Simulation summary

1. Ba3Ti2O7 in I4/mmm: r²SCAN E_form -3.34 eV/atom
2. Ce3BiGe4O16 in C222: r²SCAN E_form -2.38 eV/atom